Relaxed structures from a DFT study of Ag on Si's site in SiO2 (P3221)

They can include metastable forms, forms that only their symmetry keeps from distorting, and reference structures, such as a clean host or a free molecule. Many lattices were held, and may come from another functional. Learned potentials proposed many of the starting structures, and made any amorphous part.

A supercell with the defect (1 Ag, 96 O and 47 Si atoms, charge +1, net moment 2 μB), relaxed in HSE06:
144
Lattice="-12.2981 4.2602 0 -2.4596 -12.7805 0 7.3788 4.2602 10.8321" pbc="T T T"
Si -3.602 -6.278 0.023
Si -11.011 -2.023 0.008
Si -1.229 -2.023 0.068
O -4.529 -10.313 0.428
O -11.639 -5.939 0.439
O -6.963 -6 0.585
O -7.086 2.454 0.63
O -2.147 -5.989 0.654
O -4.651 -1.762 0.672
O -9.57 -1.749 0.663
O -12.078 2.536 0.709
O -7.107 -2.502 1.133
O -9.575 1.769 1.125
O -4.57 -6.787 1.217
O -9.349 -6.736 1.243
O -12.013 -2.561 1.16
O -2.229 -2.504 1.24
O -4.598 1.839 1.155
O -1.546 -10.687 1.363
Si -10.85 -6.473 1.763
Si -6.054 -6.546 1.804
Si -1.152 -6.507 1.806
Si -3.718 -2.359 1.844
Si -8.543 -2.238 1.805
Ag -0.75 1.321 1.815
Si -11.004 2.028 1.806
Si -6.079 2.008 1.804
O -2.24 0.249 2.261
O -6.597 -7.95 2.384
O -11.464 -7.837 2.367
O -4.235 -3.792 2.367
O -6.527 0.606 2.449
O -1.745 -7.87 2.463
O -9.033 -3.613 2.478
O 0.805 -3.594 2.498
O -10.904 -5.367 2.937
O -8.453 -1.104 2.947
O 1.382 -1.036 2.892
O -6.06 -5.492 3.029
O -1.035 -5.409 2.977
O -6.034 3.129 2.957
O -3.575 -9.704 3.138
O -3.786 -1.407 3.166
Si -9.926 4.322 3.538
Si -7.516 -8.533 3.582
Si -5.127 -4.315 3.613
Si -0.122 -4.259 3.638
Si -9.969 -4.246 3.624
Si -7.494 0.008 3.602
Si -2.582 -8.444 3.692
Si -2.88 -0.182 3.695
O -6.03 -3.14 4.24
O -8.413 1.173 4.225
O 1.405 1.174 4.203
O -8.415 -7.386 4.258
O -3.561 -7.361 4.33
O -10.906 -3.12 4.292
O -1.093 -3.148 4.279
O -3.703 1.034 4.333
O -1.75 -0.654 4.746
O -4.096 3.599 4.706
O -9.01 3.68 4.691
O -1.688 -9.157 4.806
O -9.048 -4.895 4.776
O -4.167 -4.866 4.79
O 0.825 -4.872 4.789
O -6.587 -0.633 4.77
Si -8.515 -6.27 5.417
Si 1.325 -6.254 5.446
Si -6.066 -2.018 5.402
Si -1.174 -2.01 5.417
Si -3.643 2.232 5.421
Si 1.326 2.228 5.422
Si -8.51 2.305 5.369
Si -3.644 -6.218 5.479
O 0.285 -1.711 6.025
O -2.144 2.421 5.986
O -7.068 2.578 6.031
O -7.077 -6.009 6.089
O -2.172 -5.979 6.078
O -9.531 -1.763 6.124
O -4.609 -1.767 6.051
O 2.769 2.482 6.069
O 2.755 -2.444 6.51
O 0.303 1.702 6.545
O -4.631 -6.724 6.648
O 0.29 -6.744 6.585
O -7.057 -2.515 6.576
O -2.152 -2.508 6.596
O -4.619 1.849 6.639
O -7.067 5.996 6.568
Si -1.162 -6.494 7.227
Si -8.496 -2.275 7.249
Si -3.614 -2.261 7.223
Si 1.303 -2.225 7.17
Si -1.155 1.965 7.185
Si 3.783 1.975 7.222
Si -6.106 2.066 7.218
Si -6.101 -6.493 7.276
O 0.78 -3.614 7.805
O -6.66 0.67 7.794
O -1.679 -7.877 7.861
O -9.002 -3.665 7.895
O -4.141 -3.644 7.856
O -1.674 0.602 7.857
O 3.266 0.602 7.875
O -4.172 4.916 7.931
O -1.083 3.118 8.31
O -6.047 -5.359 8.426
O -1.089 -5.374 8.387
O 3.906 -5.446 8.44
O -3.541 -1.146 8.389
O 1.371 -1.135 8.354
O 3.852 3.106 8.377
O -6.067 3.152 8.407
Si 2.337 -8.552 9.021
Si -5.057 -4.247 9.037
Si -0.15 -4.211 8.978
Si -7.479 0.013 9.012
Si -2.594 -0.01 9.035
Si 2.316 -0.019 9.025
Si -0.162 4.248 8.995
Si -5.112 4.265 9.071
O 1.406 -7.38 9.648
O 3.862 -3.172 9.73
O -5.943 -3.077 9.719
O -1.062 -3.081 9.66
O -3.531 1.133 9.671
O 1.389 1.127 9.667
O -6.058 5.383 9.746
O -1.11 5.367 9.66
O 0.798 -4.848 10.132
O -6.409 -0.533 10.098
O 0.781 3.623 10.147
O -4.104 -4.891 10.166
O 3.233 -0.665 10.183
O -1.636 -0.602 10.194
O -4.183 3.617 10.217
O 5.674 3.632 10.236
Si 1.239 -6.245 10.761
Si -1.068 -1.967 10.83
Si -5.779 -1.85 10.755
Si 1.287 2.25 10.818
Si -1.164 6.496 10.809

A supercell with the defect (1 Ag, 96 O and 47 Si atoms, charge +1, net moment 4 μB), relaxed in HSE06:
144
Lattice="-12.2981 4.2602 0 -2.4596 -12.7805 0 7.3788 4.2602 10.8321" pbc="T T T"
Ag -13.76 -6.811 0.016
Si -8.488 -6.287 0.002
Si -3.656 -6.238 0.01
Si -11.005 -2.057 0
Si -1.15 -1.975 0.023
O -4.542 -10.255 0.636
O -2.17 -6.061 0.598
O -7.076 2.54 0.632
O -7.064 -6.022 0.69
O -11.779 -5.891 0.681
O -9.561 -1.789 0.657
O -4.637 -1.784 0.662
O -12.003 2.569 0.682
O -7.093 -2.528 1.141
O -4.59 1.846 1.139
O -9.489 -6.871 1.152
O -4.614 -6.747 1.198
O -12.016 -2.567 1.15
O -2.173 -2.45 1.176
O -9.542 1.803 1.152
O -2.223 -11.09 1.755
Si -1.178 -6.569 1.771
Si -8.531 -2.263 1.806
Si -3.642 -2.294 1.825
Si -10.994 2.005 1.815
Si -6.06 2.029 1.78
Si -10.86 -6.577 1.916
Si -6.067 -6.528 1.855
Si -3.804 -10.715 1.997
O -1.71 -7.969 2.388
O -11.551 -7.913 2.448
O -4.118 -3.709 2.44
O -11.516 0.599 2.398
O -6.562 0.632 2.403
O -6.575 -7.92 2.484
O -9.042 -3.64 2.471
O -2.004 0.707 2.495
O -1.095 -5.438 2.922
O -6.006 -5.424 3.026
O -3.632 -1.23 3.045
O 1.371 -1.163 3.003
O -8.425 -1.131 2.952
O -6.017 3.127 2.961
O -3.754 -9.534 3.08
O -10.83 -5.464 3.057
Si -7.53 -8.539 3.631
Si -2.633 -8.487 3.611
Si -5.064 -4.266 3.63
Si -0.157 -4.29 3.556
Si -7.477 0.01 3.582
Si -10.003 4.246 3.645
Si -9.932 -4.254 3.659
Si -2.756 -0.053 3.699
O -3.442 -7.24 4.194
O -5.992 -3.092 4.217
O -1.071 -3.13 4.199
O -8.412 1.145 4.242
O -8.473 -7.387 4.254
O -10.926 -3.155 4.27
O 1.389 1.119 4.323
O -3.695 1.014 4.446
O -1.71 -9.16 4.745
O 0.772 -4.905 4.722
O -6.524 -0.592 4.739
O -1.644 -0.624 4.714
O -8.981 -4.859 4.808
O -4.171 -4.841 4.85
O -9.022 3.641 4.766
O -4.157 3.589 4.791
Si -1.091 -1.997 5.348
Si -8.522 -6.275 5.427
Si 1.28 -6.268 5.404
Si -3.6 -6.23 5.43
Si -6.049 -1.987 5.389
Si -8.493 2.263 5.399
Si 1.294 2.273 5.444
Si -3.65 2.235 5.501
O 0.376 -1.76 5.972
O -7.038 2.548 6.033
O -7.061 -6.092 6.069
O -2.185 -5.964 6.141
O -9.568 -1.75 6.051
O -4.602 -1.811 6.082
O -2.166 2.462 6.075
O 2.745 2.554 6.086
O -4.611 -6.924 6.484
O -7.1 -2.464 6.513
O -2.072 -2.465 6.533
O 0.276 -6.766 6.559
O 2.817 -2.5 6.578
O 0.297 1.784 6.612
O -7.093 6.032 6.571
O -4.61 1.832 6.733
Si -6.043 -6.677 7.167
Si -8.543 -2.266 7.179
Si -3.529 -2.304 7.179
Si 1.338 -2.249 7.175
Si 3.757 2.024 7.228
Si -1.154 -6.517 7.251
Si -1.164 1.996 7.254
Si -6.107 2.064 7.25
O -3.904 -3.777 7.75
O -9.033 -3.646 7.845
O 0.8 -3.631 7.805
O -6.684 0.656 7.811
O -4.166 4.769 7.845
O -1.679 -7.905 7.876
O -1.663 0.604 7.897
O 3.242 0.637 7.861
O -5.842 -5.578 8.331
O 1.377 -1.133 8.342
O -1.024 -5.424 8.43
O 3.805 -5.417 8.369
O -3.493 -1.23 8.39
O -1.112 3.13 8.404
O 3.853 3.125 8.406
O -6.12 3.137 8.451
Si -4.916 -4.383 8.834
Si -7.668 0.086 8.93
Si 2.337 -8.51 9.021
Si -0.084 -4.252 9.003
Si -2.597 -0.05 9.039
Si 2.294 0.015 9.007
Si -0.16 4.267 9.038
O -5.975 -3.15 9.091
Si -5.096 4.232 9.055
O 1.358 1.155 9.648
O 1.426 -7.356 9.676
O -1.021 -3.121 9.66
O 3.696 -3.114 9.671
O -3.555 1.074 9.679
O -5.961 5.421 9.707
O -1.08 5.439 9.663
O 0.898 -4.832 10.148
O -4.15 -4.829 10.184
O -1.677 -0.656 10.224
O 3.213 -0.604 10.186
O -6.638 -0.387 10.177
O -4.156 3.58 10.187
O 0.769 3.647 10.204
O 5.756 3.673 10.179
Si 1.359 -6.22 10.815
Si 1.291 2.255 10.828
Si -1.152 6.552 10.829
